Within r²SCAN+rVV10, tetraisopropoxohafnium adsorbed on a full inhibitor layer of acetic acid (bound by AcOH → C2H3O2* + ½ H2; 6.7 per nm²), less one molecule per cell, on bare Cu(111) (1.48 nm² cell) is found to have a d_min(Hf_molecule–H_inhibitor) of 3.29 angstrom, a Δz of the precursor's Hf from the undisturbed layer's top heavy atom, positive above it of 3.3 angstrom and a net Bader charge of the adsorbed molecule of 0.01 e. Within r²SCAN+rVV10, tetrakis(dimethylamido)hafnium adsorbed on a full inhibitor layer of 1-octanethiol (bound by OctSH → C8H17S* + ½ H2; 5.7 per nm²) on clean Ru(0001) (cell footprint 1.57 nm²) is found to have a d_min(Hf_molecule–H_inhibitor) of 3.37 angstrom, a Δz of the precursor's Hf from the undisturbed layer's top heavy atom, positive above it of 4.1 angstrom and a net Bader charge of the adsorbed molecule of 0.02 e. HfCl4 adsorbed on a full inhibitor layer of butanethiol (bound by BuSH + OH* → C4H9S* + H2O; 5.8 per nm²), less one molecule per cell, on hexagonal-phase La2O3(0001) hydroxylated to 10.0 OH groups/nm² (cell footprint 1.20 nm²) was studied in r²SCAN+rVV10 (remark: the slab has a lower form; the surface has many forms, and lower ones may exist), where its d_min(Hf_molecule–H_inhibitor) equals 3.16 angstrom, its Δz of the precursor's Hf from the undisturbed layer's top heavy atom, positive above it equals 0.7 angstrom and its net Bader charge of the adsorbed molecule equals 0.01 e. Within r²SCAN+rVV10, tetrakis(dimethylamido)hafnium adsorbed on a full inhibitor layer of butanethiol (bound by BuSH + OH* → C4H9S* + H2O; 5.5 per nm²) on hydroxylated wurtzite ZnO(0001), with 5.6 bridging OH per nm² (1.44 nm² cell) (remark: the polar slab has an unscreened field) is found to have a d_min(Hf_molecule–H_inhibitor) of 3.31 angstrom, a Δz of the precursor's Hf from the undisturbed layer's top heavy atom, positive above it of 3.9 angstrom and a net Bader charge of the adsorbed molecule of 0.02 e. Within r²SCAN+rVV10, HfCl4 adsorbed on a full inhibitor layer of butanethiol (bound by BuSH → C4H9S* + ½ H2; 7.0 per nm²), less one molecule per cell, on bare Rh(111) (0.99 nm² cell) (remark: r2SCAN+rVV10's magnetism here may be an artefact; the reference layer relaxed to a lower form) is found to have a d_min(Hf_molecule–H_inhibitor) of 2.98 angstrom, a Δz of the precursor's Hf from the undisturbed layer's top heavy atom, positive above it of 2.9 angstrom and a net Bader charge of the adsorbed molecule of -0.01 e. Tetrakis(dimethylamido)hafnium adsorbed on a full inhibitor layer of pentanenitrile (bound by BuCN → C5H8N* + ½ H2; 2.7 per nm²) on clean W(110) (cell footprint 1.48 nm²) was studied in r²SCAN+rVV10, where its d_min(Hf_molecule–H_inhibitor) equals 3.11 angstrom, its Δz of the precursor's Hf from the undisturbed layer's top heavy atom, positive above it equals 3.1 angstrom and its net Bader charge of the adsorbed molecule equals 0.00 e. Tetrakis(dimethylamido)hafnium adsorbed on a full inhibitor layer of aniline (bound by aniline → C6H6N* + H*; 2.7 per nm²) on clean amorphous Al2O3 (cell footprint 1.11 nm²) was studied in r²SCAN+rVV10 (remark: one patch of a glass that a learned potential made), where its d_min(Hf_molecule–H_inhibitor) equals 3.17 angstrom, its Δz of the precursor's Hf from the undisturbed layer's top heavy atom, positive above it equals 0.4 angstrom and its net Bader charge of the adsorbed molecule equals -0.01 e. Within r²SCAN+rVV10, tetraisopropoxohafnium adsorbed on a full inhibitor layer of aniline (bound by aniline + OH* → C6H6N* + H2O; 4.2 per nm²) on amorphous HfO2 film surface with an areal OH density of 6.7/nm² (cell footprint 1.19 nm²) (remark: crowded by its periodic images; one patch of a glass that a learned potential made) is found to have a d_min(Hf_molecule–H_inhibitor) of 3.03 angstrom, a Δz of the precursor's Hf from the undisturbed layer's top heavy atom, positive above it of 1.1 angstrom and a net Bader charge of the adsorbed molecule of -0.01 e.